Simulation summary

When a substitutional N atom in alpha-Ge is calculated with HSE06, the nearest-neighbour distance d_NN of N (neighbour: Ge), charge 0 is 2.12 angstrom, the displacement of N from the lattice site in charge state 0 is 0.00 angstrom, the nearest-neighbour distance d_NN of N (neighbour: Ge), charge -1 is 2.10 angstrom and the displacement of N from the lattice site in charge state -1 is 0.02 angstrom.
When a complex of C substituting for Si and B substituting for Si in β-N4Si3 (in its lowest form at each charge) is calculated with HSE06 (remark: not checked against measurements), the Ω_rel at q = 0 is -11.6 Å3.
When the H-loss channel forming TaCl3⁻ in DEA to gaseous TaHCl3 is calculated with r2SCAN-D4//ωB97X-D3(BJ) (remark: not checked against measurements; a ground state's spin is unsure), the minimum energy thermochemically required for the reaction at 0 K is 1.52 eV.
We ran ωB97X-D3(BJ) on gaseous N2O⁺ (doublet, cation of: nitrous oxide) and found that its N–N distance is 1.129 angstrom, its nitrogen–oxygen bond length is 1.188 angstrom and its N-N-O angle is 180 degrees.
We ran DD-r2SCAN on a vacancy of C next to interstitial H in 4H-SiC (space group P63mc) (in its lowest form at each charge) (remark: not checked against measurements) and found that its transition level ε(+3/+1) measured from the VBM is 0.95 eV, its d(E_T − E_V)/dp, +3/+1 level is -6 meV/GPa and its ∂(E_CBM − ε(+3/+1))/∂P is 9 meV/GPa.
When the L12 Al3Sc(111) / 4 atomic planes of bcc W(110) / L12 Al3Sc(111) junction (listed from the bottom up, matched at 3:12:3 surface cells, strained by up to 2.6%, close-packed rows parallel, the two leads aligned) is calculated with PBEsol (remark: the same calculation in r2SCAN missed its lab check; an idealized interface), the ideal work of adhesion between the tungsten layer and the Al3Sc above it is 4.13 J m-2.
We ran HSE06 on r2SCAN geometries on an O atom (bonded to 1 In, 1 Ga and 1 Zn; 3.36 Å from the defect) at an O vacancy (charge 0; the missing O was bonded to 1 In and 2 Ga; nearest metals In at 1.1 Å, Ga at 1.5 Å, Ga at 3.2 Å, Ga at 3.3 Å and Ga at 3.4 Å) in amorphous InGaZnO_x (In/Ga/Zn molar ratio 1/4/1) (remark: such values missed their lab check; a learned potential made the glass; includes a lasting rearrangement of the glass) and found that its C_Q(¹⁷O) is 4.00 MHz.
When RuCl adsorbed on Ru(0001) precovered with 11.8 O per nm² (1.02 nm² cell) is calculated with r2SCAN+rVV10//rev-vdW-DF2 (remark: the same calculation in rev-vdW-DF2 missed its lab check on clean surfaces), the formation energy w.r.t. Ru(s) + HCl(g) + H2(g) is 0.90 eV and the change in E_ads with respect to the pristine surface (positive = less strongly bound) is 1.28 eV.
When the reaction MoH2Cp2(g) + 4/3 (CH3)2NNH2(g) → Mo(s) + 2 cyclo[CH2CH2CH2CHCH](g) + 4/3 CH3NCH2(g) + 2/3 N2(g) is calculated with rev-vdW-DF2 (remark: this method missed its lab check, putting depositions too far uphill), the ΔE_el for the reaction is -1.43 eV, the Gibbs free energy change at 200 °C for gaseous reactants and products each at 1 bar is -2.82 eV, the Gibbs free energy change at 300 °C for gaseous reactants and products each at 1 bar is -3.10 eV and the Gibbs free energy change at 400 °C for gaseous reactants and products each at 1 bar is -3.39 eV.
When the reaction N-H* + MoO2(acac)2 → N-MoO2(acac)* + Hacac (MoO2(acac)2 = bis(acetylacetonato)dioxomolybdenum) on AlN(0001) surface terminated by NH2 on three quarters of the top Al and by NH3 on the remaining quarter (1.00 nm² cell) is calculated with HSE06-D3(BJ)//r2SCAN+rVV10 (remark: not checked against measurements; other bonds change too; the polar slab has an unscreened field), the ΔE, separated reactants → separated products is -0.27 eV.
When V_OH defect (one H inside an O vacancy) in a-In-Ga-Zn-O with In:Ga:Zn = 1:3:6 (mean over sites) is calculated with DD-PBE0 + transition-state theory with r2SCAN prefactors (remark: a learned potential made the glass; not checked against measurements), the lg(k/s⁻¹) at 100 °C of the lowest-barrier reaction turning metal-bound H into hydroxyl, q = +1 is -3.6, the lg(k/s⁻¹) at 250 °C of the lowest-barrier reaction turning metal-bound H into hydroxyl, q = +1 is 1.1 and the lg(k/s⁻¹) at 400 °C of the lowest-barrier reaction turning metal-bound H into hydroxyl, q = +1 is 3.8.
We ran LDA on a 5-layer stack of WS2 in AbA BcB CaC AbA CaC stacking (sites lettered from the bottom, anions in capitals) (remark: not checked against measurements) and found that its van der Waals gap between the facing atomic planes of layers 1 and 2 from the bottom is 2.936 angstrom, its van der Waals gap between the facing atomic planes of layers 2 and 3 from the bottom is 2.942 angstrom, its van der Waals gap between the facing atomic planes of layers 3 and 4 from the bottom is 2.942 angstrom and its van der Waals gap between the facing atomic planes of layers 4 and 5 from the bottom is 2.936 angstrom.
When the hydrogen interstitial (H_i) in the vicinity of the bixbyite In2O3(001)–amorphous Al2O3 interface (7.3 Å into the bixbyite In2O3 from interface 1, bonded to 1 O at charge +1, bonded to 2 In at charge -1, Fermi level at the VBM of bixbyite In2O3, against H2 molecules) is calculated with HSE06 (remark: one site in one model; its depth differs with its charge; not checked against measurements), the ΔH_f (q = +1) is -2.80 eV.
When the Ru vacancy on Ru/Si-terminated Pnma Ru2Si(010) (ideal cut) is calculated with r2SCAN (remark: not checked against measurements; a lower path may exist; may include the magnetism of the slab's underside; uses lower magnetic states in which it wasn't relaxed; this ideal face wouldn't be stable in equilibrium), the harmonic TST attempt frequency for the hop across [100] is 53 THz and the unstable-mode frequency at the saddle point, across [100] (magnitude) is 2.0 THz.
When the reaction NbCp(CO)4* → Nb(cyclo[CCHCHCHCH])(CO)4* + H* on Si-terminated NbSi2(10-12) precovered with 15.6 Nb per nm² (2.05 nm² cell) is calculated with harmonic transition-state theory on rev-vdW-DF2 (remark: this method missed its lab check on clean surfaces' barriers; the barrier may be too high, as the path starts above the reactants' lowest state; may be too fast, as any rise to the separated fragments isn't counted), the log10 of the reactive sticking probability at 300 °C is 0.0.
When Si substituting for N in wurtzite GaN (space group #186) is calculated with HSE06, the nearest-neighbour distance d_NN of Si (neighbour: N), charge +5 is 1.87 angstrom, the displacement of Si from the lattice site in charge state +5 is 1.18 angstrom, the nearest-neighbour distance d_NN of Si (neighbour: N), charge +3 is 1.79 angstrom, the displacement of Si from the lattice site in charge state +3 is 1.36 angstrom, the nearest-neighbour distance d_NN of Si (neighbour: Ga), charge +1 is 2.24 angstrom and the displacement of Si from the lattice site in charge state +1 is 0.12 angstrom.
We ran PBE0-D3(BJ)//ωB97X-D3(BJ) on gaseous SiFCl3 (name: trichlorofluorosilane) (remark: not checked against measurements) and found that its VDE of the anion is 2.88 eV.
We ran ωB97M-V/SMD//B3LYP-D4 on the aqueous cleavage of the Si-Si bond of SiF-Si under the dimer of a nine-atom cage cut from Si(100) and capped with H (a cluster model of silicon) by HF2⁻ (3 further explicit waters, etchant at 1 mol/L, an alternative to the lowest path found, associative path) (remark: this method missed its lab check; rough, as a constrained structure stands in for a saddle) and found that its overall free-energy barrier ΔG‡ (25 °C, largest climb from the reactants or any earlier minimum) is 70.2 kJ/mol.
When the gas-phase reaction AlH2(OEt) → AlH + EtOH is calculated with ωB97M-V//PBE0-D3(BJ) (remark: not checked against measurements), the enthalpy change of the reaction at 298 K is 248.3 kJ/mol, the free energy change ΔG for the reaction at 298 K, 1 bar is 210 kJ/mol, the free energy change ΔG for the reaction at 500 K, 1 bar is 183 kJ/mol and the free energy change ΔG for the reaction at 700 K, 1 bar is 156 kJ/mol.
We ran r2SCAN + SOC + Boltzmann transport with a constant mean free path on TaRuB (space group Pmma) (r2SCAN structure, axes b < c < a) (remark: the same calculation in r2SCAN missed its lab check; a component's sign depends on the scattering that is assumed; so anisotropic that a polycrystal's value can lie far from the mean) and found that its ordinary Hall coefficient R_0 at 295 K in a weak field parallel to a (negative for electron-like carriers) is -1.24 ×10⁻¹⁰ m³/C, its ordinary low-field Hall coefficient R_H for B ∥ b at 295 K (negative for electrons) is -8.25 ×10⁻¹⁰ m³/C, its low-field ordinary Hall coefficient R_H at 295 K for B ∥ c is -2.66 ×10⁻¹⁰ m³/C and its orientation-averaged normal Hall coefficient at 295 K (low field, negative for n-type conduction) is -4.05 ×10⁻¹⁰ m³/C.
When the reaction SiH3(NSi2H6) → SiH3* + NSi2H6* on clean Cu(111) (0.88 nm² cell) is calculated with optB88-vdW//r2SCAN+rVV10 (remark: r2SCAN+rVV10 missed its lab check on barriers), the energy barrier with respect to the adsorbed state is 0.87 eV and the transition-state energy relative to the separated reactants is 0.57 eV.
We ran RPBE ΔSCF on r2SCAN+rVV10 geometries on a surface Ti atom (bonded to 8 Si, and to 2 N of the adsorbate; 1.8 Å below the adsorbate-free surface's top heavy atom) beside intact adsorbed N2 on clean C54-TiSi2(001) (coverage 0.64 per nm²) (remark: its lab check passed, but had no case like this; the thin slab distorts; the surface is metastable, as it has a lower form; its calibration, in a metal, may not carry over; a bond of the surface opens) and found that its Ti 2p3/2 binding energy (referenced to the Fermi level, calibrated to one measured line) is 454.16 eV.
When V_O–N complex near the a-HfO2/a-InGaZn4O7 interface (0.2 Å into the amorphous HfO2 from interface 1) is calculated with HSE06 (remark: one site in one model), the net spin moment of the cell at charge 0 is 1 Bohr magnetons, the nearest-neighbour distance of the N atom (N–Zn), q = 0 is 2.007 angstrom, the intrinsic atomic orbital (IAO) partial charge of N in charge state 0 is -0.88 e and the highest Hirshfeld atomic spin density, on N, q = 0 is 0.77 Bohr magnetons.
When a Si dangling bond (backed by two Si and one Ge) with P in place of the Si near the interface of HfO2/SiO2 on Si0.75Ge0.25(001) strained to Si (0.5 Å into the Si0.75Ge0.25 from interface 1, the upper (001) face of Si0.75Ge0.25 against SiO2) is calculated with HSE06 (remark: one site in one model), the net spin moment of the cell at charge 0 is 0.00 Bohr magnetons, the nearest-neighbour distance of the P atom (P–Si), q = 0 is 2.305 angstrom and the intrinsic atomic orbital (IAO) partial charge of P in charge state 0 is -0.25 e.
We ran DD-PBE0 on r2SCAN+rVV10 geometries on the rutile phase of TiO2 ((110) film clamped to the lattice of WO2, space group Imma) (remark: not checked against measurements) and found that its calculated VBM–CBM gap is 3.41 eV.
We ran TASK on interstitial H near the interface of amorphous Al2O3 on amorphous In3GaZn2O8 (2.8 Å into the amorphous In3GaZn2O8 from interface 1, bonded to 1 O at charge +1, bonded to 1 In + 1 Zn at charge -1) (remark: one site in one model; a metastable level in HSE06; the glass itself may hold the carrier; the same calculation in HSE06 missed its lab check) and found that its thermodynamic transition level ε(0/-1) relative to the valence band maximum of amorphous In3GaZn2O8 is 0.35 eV.
When the Cu interstitial in monoclinic Ga2O3 (charge +1, no free-carrier scattering, 1e20 defects/cm³, averaged over directions) is calculated with r2SCAN + T-matrix and Boltzmann transport (remark: this method missed its lab check on dopants that give free carriers; the defect's scattering is probably a little low), the lattice thermal conductivity κ_L at 300 K for a boundary mean free path of 20 nm is 5.38 W m⁻¹ K⁻¹, the lattice thermal conductivity κ_L at 300 K for a boundary mean free path of 100 nm is 8.43 W m⁻¹ K⁻¹ and the lattice thermal conductivity κ_L at 300 K for a boundary mean free path of 1000 nm is 12.6 W m⁻¹ K⁻¹.
We ran r2SCAN on an O atom (bonded to 2 In and 1 Ga; 3.68 Å from the defect) at an O vacancy holding one H (charge -1; as H on metal; the missing O was bonded to 2 In and 2 Zn; nearest metals In at 1.5 Å, In at 2.1 Å, Zn at 2.5 Å, Zn at 2.6 Å and Ga at 3.9 Å) in low-density a-InGaZnO4 model with ρ = 5.24 g·cm⁻³ (remark: not checked against measurements; a learned potential made the glass; metals trap two of the electrons, and in HSE06 such forms are almost never as stable as charge +1; without the cell's charged background, about 0.2 eV higher per unit of positive charge; with the core hole its sign may differ) and found that its initial-state O 1s core-level binding energy shift relative to the O average in the defect-free film is -0.65 eV and its defect-induced initial-state shift in the O 1s binding energy of the same atom is 0.03 eV.
When a surface O atom (bonded to 2 Al, and to Al of the adsorbate; accepting an H bond from O; level with the adsorbate-free surface's top heavy atom) beside reacted AlMe (turned into CH4Al (with H from the slab, on O)) on hydroxylated α-Al2O3(0001) (15.3 bridging OH/nm²) (coverage 0.73 per nm²) is calculated with PBEsol ΔSCF on r2SCAN+rVV10 geometries (remark: its lab check passed, but had no case like this; other products may be lower), the O 1s binding energy (referenced to the vacuum level of the adsorbate-free surface, calibrated to one measured line) is 534.25 eV and the O 1s chemical shift referenced to the substrate's own O 1s line is -0.09 eV.
When the exit-channel complex of the protolysis Pt(CH2CHCH2)2(g) + HCOOH(g) → Pt(CH2CHCH2)(HCOO)(g) + CH3CHCH2(g) (singlet) is calculated with ωB97M-V//ωB97X-D3(BJ) (remark: not checked against measurements), the H − H(separated reactants) at 298 K is -61.1 kJ/mol.
When the reaction Si-H + HCl → Si-Cl + H2 of one molecule with one Si-H bond in a-SiCN:H with 39 at.% H (modeled as Si36N22C28H54) (at one 1.5 Å bond picked for a low transition state, with the attacked Si bonded to 1 H, 2 N and 1 C, and the leaving H to 1 Si, at the transition state) is calculated with r2SCAN+rVV10 (remark: the glass is a bond-switching model), the wavenumber of the imaginary mode with the remaining glass immobilised is 323 1/cm, the interatomic distance from the attacked Si center to the leaving-group H is 2.14 angstrom, the separation between the Si under attack and the incoming molecule's Cl is 3.60 angstrom, the distance between the Cl of the molecule and the transferred H is 2.09 angstrom and the interatomic distance from the departing H to the transferring H is 0.78 angstrom.
When the reaction F* + H* → HF(g) (recombinative desorption) at neighbouring atoms of two dimers in one row (Si-F and Si-H) on otherwise adsorbate-free Si(001)-(2×1) (2.36 nm² cell) is calculated with RPBE//r2SCAN+rVV10 (remark: not checked against measurements), the ΔE_rxn (separated products) is 2.25 eV, the E_rxn, adsorbed final state, no desorption is 2.35 eV and the energy required to desorb the gaseous product is -0.10 eV.